First-principles data

otherwise clean germanium (001)-(2×1) surface, reaction F* + H* → HF(g) (recombinative desorption) at neighbouring atoms of two dimers in one row (Ge-F and Sn-H), lateral cell area of 2.56 nm² by r2SCAN+rVV10 → transition-state interatomic distance of the F–H bond made in the reaction 1.33 Å, d(Sn–H) at the TS (bond cleaved) 1.93 Å, d(Ge–F) at the TS (bond cleaved) 1.97 Å, lower bound on the size of the imaginary frequency along the reaction coordinate at the TS 1065 cm-1
bare tetragonal W2N(001), of the β-Mo2N type, etch step HF(g) → F (on 1 W) + H (on 1 N) (HF splitting its H-F bond, starting over W and N), A = 1.46 nm² per surface cell by r2SCAN+rVV10 (remark: the surface is metastable, as it has a lower form) → r(F-H) at the TS, bond broken 1.10 Å, lower bound on the barrier's imaginary frequency along the reaction coordinate at the transition state 691 cm-1